Computed values

Fe₂Nd₂O₃Se₂ (No. 139)
functional: DFT-r2SCAN
shear elastic modulus: 46.8 GPa
elastic modulus: 120 GPa
ν: 0.28
theoretical density: 6.65 g cm⁻³
bulk modulus B: 82.5 GPa
universal elastic anisotropy (A_U): 0.63

CuAsTe3 (Cmc21)
functional: r2SCAN+rVV10
shear elastic modulus: 13.2 GPa
elastic modulus: 36.5 GPa
ν: 0.38
theoretical density: 6.22 g cm⁻³
bulk modulus B: 51.1 GPa
universal elastic anisotropy (A_U): 3.1

In₅CaS₈ (No. 216)
functional: r2SCAN+rVV10
shear elastic modulus: 9.6 GPa
elastic modulus: 27.5 GPa
ν: 0.43
theoretical density: 4.26 g cm⁻³
bulk modulus B: 62.9 GPa
universal elastic anisotropy (A_U): 3.5

Ta2CrFe (P4/mmm)
functional: DFT-r2SCAN
shear elastic modulus: 94.0 GPa
elastic modulus: 248 GPa
ν: 0.32
theoretical density: 13.6 g cm⁻³
bulk modulus B: 228 GPa
universal elastic anisotropy (A_U): 0.53